## SiC₄H₈Br₄ (space group P2₁/m)
diffusion Monte Carlo on cohesion (with LDA's fixed nodes) results
cohesive energy E_coh from diffusion quantum Monte Carlo: 3.85 eV/atom

## (001)-oriented Ca₄Ni₃C₅ surface (space group C2/m), NM calculation
r2SCAN results
electron work function: 1.7 eV

## Zr₂MoO₆ (space group C2/m)
HSE06 results
calculated energy gap: 1.8 eV

## HfNi₄P₂ (space group P4₂/mnm)
r2SCAN results
formation energy per atom: -0.8 eV/atom

## ThMoSi₂ (space group Pnma)
r2SCAN results
formation energy per atom: -0.6 eV/atom

## MgCrF₆ (space group R3̄), start: r²SCAN
DFT (r²SCAN) results
band gap of the r2SCAN starting point for G0W0: 0.68 eV

## Cd₄BeTe₅ (space group Imm2)
HSE06 results
calculated energy gap: 1.8 eV

## BaSrNI (space group R-3m), (01-18) surface
r²SCAN+rVV10 results
valence band maximum below the vacuum level: 3.3 eV